According to HSE06 on r2SCAN+rVV10 geometries, polar orthorhombic (Pca21) HfO2 with Pb on 3.12% of the cation sites and compensating vacancies on 1.56% of the O sites (fully relaxed, one Hf31PbO63 SQS, lowest unconstrained polarization switching pathway found for 32 f.u.) has a calculated energy band gap (at the transition state) of 4.31 eV.
At the transition-state theory on ωB97M-V//r2SCAN+rVV10 level, tricarbonyl(trimethylenemethane)ruthenium adsorbed on a full inhibitor layer of bis(dimethylamino)dimethylsilane (bound by SiMe2(NMe2)2 + H* → SiC4H12N* + C2H7N; 1.8 per nm²) on non-crystalline Al2O3 with 7.2 surface OH groups per square nanometer (simulation cell cross-section 1.11 nm²) (remark: not checked against measurements; one patch of a glass that a learned potential made; the slab has a lower form; with estimated vibrations) shows a log10[k_des,mol (s⁻¹)] at 150 °C of 11.7 and a log10[k_des,mol (s⁻¹)] at 250 °C of 12.9.
At the rev-vdW-DF2 level, the reaction cod* → cyclo[CH2CH2CHCHCH2CHCHCH]* + H* on Rh(211) (cod: 1,5-cyclooctadiene) (remark: this method missed its lab check) shows a transition-state energy relative to the adsorbed reactant of 0.34 eV and a transition-state energy relative to the gas-phase reactant of -2.39 eV.
At the rev-vdW-DF2 level, CH3C(CH)(O)C(CH)CH2 adsorbed on Ru(10-11) (remark: this method missed its lab check) shows a formation energy referenced to gas-phase CH4, H2O and H2 of 4.76 eV.
According to RPBE//rev-vdW-DF2, the reaction CH3C(CH3)OH* → CH3C(CH3)O* + H* on Cu(111) has a transition-state energy relative to the adsorbed reactant of 0.07 eV.
At the DFT (PBEsol) level, the band of the C-H stretch of CH2 bonded to C and N (the higher in wavenumber of 2 such; one mode per cell) at the reacting site after the step Si-H* + Hf(NEtMe)4 → Si-NEtMe* + HfH(NEtMe)3 on H-saturated Si(100)-2×1 (two H per dimer, one on each Si) (supercell cross-section 1.2 nm²) (remark: not checked against measurements; the product may have lower forms) shows an IR intensity per cell from the dynamic dipole normal to the surface of 4.0 km/mol.
At the r2SCAN+rVV10 level, rs-GaN with 4.17 cation% Ca and 2.08 cation% Nb (zero stress, one Ga45Ca2NbN48 special quasirandom structure (SQS)) shows a mean Ga charge state from Bader partitioning, positive for electron loss of 1.74 e, a mean Nb charge state from Bader partitioning, positive for electron loss of 2.52 e, a mean Ca charge state from Bader partitioning, positive for electron loss of 1.43 e and a mean N charge state from Bader partitioning, positive for electron loss of -1.75 e.
At the r2SCAN + transition-state theory with a kT/h prefactor level, V_O defect in the interface region of a-HfO2 on a-InGaZn4O7 (5.5 Å into the amorphous HfO2 from interface 2, total charge +2, reaction: H in the O vacancy + H on a nearby anion → the vacancy + H2) (remark: one path at one site in one model; the H2 is bound to the site; more than one step, with one saddle converged; the reactants have a lower arrangement; not checked against measurements) shows a common logarithm of the forward rate coefficient in s⁻¹, with zero-point correction, at 125 °C of -6.2 and a common logarithm of the forward rate coefficient in s⁻¹, with zero-point correction, at 400 °C of 1.8.
According to PBE0-D3(BJ)//ωB97X-D3(BJ), the gas-phase ion-pair process e⁻ + SeO(OH) → SeO⁺ + OH⁻ + e⁻ (remark: not checked against measurements) has a thermodynamic threshold (T = 0 K) of 11.11 eV.
According to rev-vdW-DF2, Al/Ir-terminated IrAl(110) with one outermost Al atom replaced by F (relaxed F position: off-site) (remark: this method missed its lab check on pure metals) has an E_sub (F from HF(g) − ½H2(g), Al to Al(s)) of 2.48 eV and an E_seg (vs. equivalent site 4.4 Å deep, negative when this site is preferred) of -3.25 eV.
At the r2SCAN with HSE06 band edges level, Zn on Cu's site in Cu2O (Pn-3m) (with the pure elements as reservoirs) (remark: not checked against measurements) shows a midgap formation energy of -0.03 eV and a defect charge state q (EF at midgap) of 1 e.
At the ωB97X-D3(BJ) level, the gas-phase silylation MoO2F2 + Si2H6 → MoO2(SiH3)F + SiH3F shows a length of the first reactant's molybdenum–fluorine bond undergoing reaction of 1.84 Å, a Mayer bond index for the Mo-F bond that reacts in the first reactant of 0.82, a q_Hirshfeld(Mo) in the first reactant of 1.10 e, a bond length r(Si–Si) for the reacting bond of reactant 2 of 2.33 Å, a Mayer bond order of the reacting Si–Si bond in the second reactant of 0.95 and a q_Hirshfeld(Si) at the reaction site in reactant 2 of 0.2 e.
According to ωB97M-V/SMD//B3LYP-D4, the aqueous cleavage of the Zr-O bond of Zr(OH)3-OZr(OH)3 (a cluster model of ZrO2) by OH⁻ (3 further explicit waters, etchant at 1 mol/L, hydrolysis) (remark: this method missed its lab check; includes the metal's uptake of water; the metal may hold too few waters; forms with a further bridge, which can be much lower, were left out) has a ΔG(separated reactants → reactant complex) at 25 °C of -96.0 kJ/mol, a Gibbs energy of activation Δ‡G from separated reactants (zirconium–oxygen bond cleavage, T = 25 °C) of -46.8 kJ/mol and a free energy of the product complex with respect to the isolated reactants at 25 °C of -76.5 kJ/mol.
According to r2SCAN-D4//ωB97X-D3(BJ), the gas-phase dissociative ionization e⁻ + GaH2Me → GaHMe + H⁺ + 2 e⁻ (remark: not checked against measurements) has a thermodynamic threshold (T = 0 K) of 16.92 eV.
At the r2SCAN-D4//ωB97X-D3(BJ) level, the gas-phase ion-pair formation e⁻ + GeMe3(SiH3) → GeMe2(SiH3)⁺ + CH3⁻ + e⁻ (remark: not checked against measurements) shows a thermodynamic threshold (T = 0 K) of 9.75 eV.
At the LAK on r2SCAN geometries level, C-doped SiGe (F-43m, 3.7×10²⁰ cm⁻³, 1.56% of Ge sites substituted) (non-SOC calculation, ordered alloy host at its undoped r2SCAN lattice constants, periodic neutral impurity array) (remark: not checked against measurements) shows a root-mean-square matrix element for electron scattering by dopants, multiplied by the cell volume, at wavevector transfer 0.57 Å⁻¹ and 0.04 eV from the band edge of 56 eV Å³.
At the HSE06 on r2SCAN geometries level, a Zn atom (neighbours O at 1.93, 1.96, 1.99 and 2.11 Å; H at 1.72 Å; nearest metal Ga at 2.67 Å; 1.72 Å from the defect) at interstitial H (charge 0; as H on metal; nearest metals Zn at 1.7 Å, Zn at 1.7 Å, Ga at 3.0 Å, Zn at 3.3 Å and In at 3.4 Å) in underdense amorphous InGaZnO4 of density 5.53 g/cm³ (remark: a learned potential made the glass; the structure isn't a minimum in HSE06; the isotropic part lacks core polarization; this form is never the stable one in HSE06) shows an isotropic HFCC of ⁶⁷Zn of -50.5 MHz, a principal ⁶⁷Zn hyperfine coupling constant of smallest magnitude of -40.0 MHz, a principal value of A(⁶⁷Zn) with the second-largest magnitude of -44.1 MHz and a largest-magnitude principal component of the zinc-67 hyperfine interaction of -67.3 MHz.
According to ωB97M-V//r2SCAN+rVV10, the reaction aniline → NHPh* + H* (by N-H scission, opening one of the surface's Si-O bonds) on Cl-covered α-cristobalite SiO2(101) (Cl coverage 4.9 nm⁻²) (simulation cell cross-section 1.63 nm²) (remark: not checked against measurements) has a reaction energy to the adsorbed products, relative to the separated reactants of 0.67 eV.
At the PBE0-D3(BJ)//ωB97X-D3(BJ) level, the gas-phase reaction e + BF(NH2)2 → NH2⁺ + BF(NH2) + 2e (remark: not checked against measurements) shows a thermodynamic threshold (T = 0 K) of 16.51 eV.
At the r2SCAN meta-GGA level, an O atom (bonded to 1 Ga and 3 Zn; to 1 Ga and 2 Zn without the defect; 3.92 Å from the defect) at interstitial H (charge -1; as a hydroxyl; nearest metals Zn at 2.5 Å, Ga at 2.6 Å, Zn at 2.6 Å, Zn at 2.6 Å and Zn at 2.6 Å) in amorphous oxide of Ga and Zn in the atomic ratio 1:1 (remark: not checked against measurements; a learned potential made the glass; it may ionize in a larger cell; metals trap two of the electrons, and in HSE06 such forms are almost never as stable as charge +1; includes a lasting rearrangement of the glass; without the cell's charged background, about 0.2 eV higher per unit of positive charge; with the core hole its sign may differ) shows an O 1s XPS binding energy shift (initial-state approximation) referenced to the mean of all O sites in the defect-free film of -0.33 eV and an initial-state O 1s core-level binding energy shift relative to the same atom in the defect-free structure of -0.26 eV.
At the PBEsol + Landauer transport level, S at the Σ3 (110) twist grain boundary in bcc Mo (substituting for Mo, 4.75 solute atoms per nm²) (remark: the same calculation in r2SCAN missed its lab check on pure metals' clean boundaries; the solute changed the boundary's structure; may not be converged) shows an additional specific resistance due to the solute of 0.209 fΩ m², a resistance-area product of 0.949 fΩ m², an average electron reflection coefficient of 53.2 % and a specific Landauer conductance (per unit area) of 0.5605 ×10¹⁵ S/m².
At the r2SCAN meta-GGA level, an H atom (neighbours Ga at 1.55 Å (which has 4 O); nearest O at 2.61 and 2.65 Å) at an O vacancy holding one H (charge 0; as H on metal; the missing O was bonded to 3 Ga; nearest metals Ga at 1.7 Å, Ga at 1.9 Å, Ga at 2.5 Å, Ga at 3.3 Å and Ga at 3.3 Å) in amorphous Ga2O3 (remark: not checked against measurements; a learned potential made the glass; this form is never the stable one in HSE06) shows a Fermi contact term of the ¹H hyperfine interaction of 116 MHz, a ¹H hyperfine coupling tensor principal component (smallest in magnitude) of 109 MHz, a ¹H HFCC (intermediate-magnitude principal component) of 111 MHz and a largest-magnitude principal value of the ¹H hyperfine tensor of 127 MHz.
At the DFT (PBEsol) level, the niobium telluride Nb5Te4 (I4/m) (r2SCAN-relaxed structure) shows a specific Sharvin conductance, (001) plane of 0.402 ×10¹⁵ S/m², a specific Sharvin conductance, (100) plane of 0.263 ×10¹⁵ S/m², a specific Sharvin conductance, (110) plane of 0.264 ×10¹⁵ S/m², a specific Sharvin conductance, (101) plane of 0.386 ×10¹⁵ S/m² and a specific Sharvin conductance, (111) plane of 0.374 ×10¹⁵ S/m².
At the rev-vdW-DF2 level, an adlayer of SiH on Ni/Si-terminated NiSi(111) (1.16 nm² cell) (remark: the surface itself rearranges) shows a WF at 11.2 per nm² of 4.71 eV and a q_Bader per adsorbate (average, 11.2 nm⁻²) of 0.07 e.